Task: estimate the r2SCAN+rVV10 result for RhSF [P3m1] (at 300 K).
Answer: lattice thermal conductivity 36 W/(m K), isotopically pure lattice thermal conductivity 36 W/(m K), lattice thermal conductivity in 100 nm grains 20 W/(m K), lattice thermal diffusivity 15 mm²/s, isochoric heat capacity 2.37 MJ/(m³ K) and heat capacity weighted anharmonic linewidth percent of frequency 0.81

Q: What does r²SCAN give for half-Heusler TiPtSn [F-43m] (at 600 K)?
A: The lattice thermal conductivity is 8.7 W/(m K), the isotopically pure lattice thermal conductivity is 8.8 W/(m K), the lattice thermal conductivity in 100 nm grains is 4.8 W/(m K), the lattice thermal diffusivity is 4.2 mm²/s, the isochoric heat capacity is 2.06 MJ/(m³ K) and the heat capacity weighted anharmonic linewidth percent of frequency is 1.2.

Task: estimate the r2SCAN+rVV10 result for BaGa2Te4 [No. 66] (at 300 K).
Answer: lattice thermal conductivity 1.8 W/(m K), isotopically pure lattice thermal conductivity 1.8 W/(m K), lattice thermal conductivity in 100 nm grains 1.3 W/(m K), lattice thermal diffusivity 1.6 mm²/s, isochoric heat capacity 1.15 MJ/(m³ K) and heat capacity weighted anharmonic linewidth percent of frequency 1.4

Q: What does r²SCAN give for BeCdSi2P4 [No. 82] (at 300 K)?
A: The lattice thermal conductivity is 20 W/(m K), the isotopically pure lattice thermal conductivity is 21 W/(m K), the lattice thermal conductivity in 100 nm grains is 7.8 W/(m K), the lattice thermal diffusivity is 11 mm²/s, the isochoric heat capacity is 1.78 MJ/(m³ K) and the heat capacity weighted anharmonic linewidth percent of frequency is 0.43.

Task: estimate the r2SCAN+rVV10 result for BaUP2S8 [P42/mbc] (at 600 K).
Answer: lattice thermal conductivity 0.87 W/(m K), isotopically pure lattice thermal conductivity 0.88 W/(m K), lattice thermal conductivity in 100 nm grains 0.68 W/(m K), lattice thermal diffusivity 0.56 mm²/s, isochoric heat capacity 1.57 MJ/(m³ K) and heat capacity weighted anharmonic linewidth percent of frequency 4.7

Task: estimate the r²SCAN result for Ba6Re2ON6 [R-3] (at 300 K) (remark: metallic, and in good metals electrons carry most of the heat; the lattice part leaves out scattering by electrons, so may be too high).
Answer: lattice thermal conductivity (a) 1.8 W/(m K), lattice thermal conductivity (b) 1.8 W/(m K) and lattice thermal conductivity (c) 1.2 W/(m K)

Q: What does r2SCAN+rVV10 give for MnFeS2 [No. 115] (at 600 K)?
A: The lattice thermal conductivity (a) is 6.0 W/(m K), the lattice thermal conductivity (b) is 6.0 W/(m K) and the lattice thermal conductivity (c) is 1.1 W/(m K).

Task: estimate the r²SCAN result for YScO2Te [No. 11] (at 600 K).
Answer: lattice thermal conductivity 3.2 W/(m K), isotopically pure lattice thermal conductivity 3.2 W/(m K), lattice thermal conductivity in 100 nm grains 2.6 W/(m K), lattice thermal diffusivity 1.5 mm²/s, isochoric heat capacity 2.11 MJ/(m³ K) and heat capacity weighted anharmonic linewidth percent of frequency 3.7